Computed values

monoclinic K2CaCu6O2(AsO4)4 (C2, no. 5) / r2SCAN meta-GGA / electron effective mass for density of states calculations: 6.9 m0 / NC (300 K): 4.6e+20 per cm³ / energy separation to the next conduction band of the same spin: 0.06 eV / mh*: 23 m0 / hole density-of-states effective mass: 8.8 m0 / effective density of states at the valence band edge at 300 K: 6.5e+20 per cm³
orthorhombic rhodium(III) sulfide (Pbcn, no. 60) / r2SCAN meta-GGA / electron effective mass for density of states calculations: 2.0 m0 / NC (300 K): 7.3e+19 per cm³ / spacing of the two lowest CBs: 0.01 eV / mh*: 0.78 m0 / hole density-of-states effective mass: 0.84 m0 / effective density of states at the valence band edge at 300 K: 1.9e+19 per cm³